compound	case	theory	remark	bonded F–Ti distance [angstrom]	vertical position with respect to the top non-H surface atom prior to adsorption [angstrom]
(111) surface of TiN with a full NH overlayer where the next nitrogen layer would lie	F atom (in F3Ti; bonded to Ti; one of 3 alike) of the adsorbed product of the step N-H* + TiF4 → N-TiF3* + HF, coverage 1.08 per nm²	r2SCAN+rVV10	an idealized termination; the product may have lower forms	1.80	2.5